Computed values

Crystal & Symmetry & Functional & Average volume per atom [Å³/atom] \\
\hline
SnGe2SiO8 & P2/m & rigid-ion Morse (force field) & 10 \\